B3C5U4 (Pmm2, #25), uniaxial [100] strain of +3.6%
functional: rVV10+SOC
DOS within ~0.4 eV of E_F: 1.423 states/eV per atom